Computed values

Task: estimate the PBEsol result for the (100) surface of CaBiO2I (space group I4mm) (6.0 Å film).
Answer: surface formation energy 0.84 J/m²

Task: estimate the HISS result for the neutral aluminum vacancy (V(Al)) (site 1 of 3) in Al5Rh6Ti (space group #65) (36 atoms/cell).
Answer: D(E) averaged from about 0.4 eV below to about 0.4 eV above E_F 0.192 states/eV per atom

Q: What does r2SCAN+D3(BJ) give for silver incorporated on the magnesium sublattice (Ag(Mg)) in HgMgP4Si2 (space group #82) (site fraction 1/8)?
A: The substitution energy is 2.31 eV.

Task: estimate the HISS+SOC result for a (11-20) slab of PdSbSr (space group #187) (6.8 Å thick film) (remark: doubtful: it includes the strain energy of another functional's geometry).
Answer: surface formation energy 0.93 J/m²

Task: estimate the PBEsol result for a (110) slab of CFLaN2 (space group #11) (6.3 Å thick film) (remark: doubtful: the cells may differ in a second way, such as a distortion that only some of them made, so their differences needn't come from the stated change).
Answer: E_vac − E_VBM 5.50 eV

Task: estimate the SOGGA11 result for ZrTa7Co2Ni2 (space group Cmm2).
Answer: D(E) averaged from about 0.4 eV below to about 0.4 eV above E_F 0.936 states/eV per atom

Task: estimate the PBEsol result for a (11-20) slab of Fe2NiPt (space group #166) (5.2 Å thick film).
Answer: D(E) averaged from about 0.2 eV below to about 0.2 eV above E_F 1.048 states/eV per atom, DOS spin polarization near E_F -62.22 % and largest local spin magnetic moment μ_spin 2.981 Bohr magnetons

Task: estimate the PBEsol result for the neutral calcium vacancy (V(Ca)) in AgCCa2Ni (space group #123) (30-atom simulation cell, with respect to the elemental phases).
Answer: defect formation energy 2.81 eV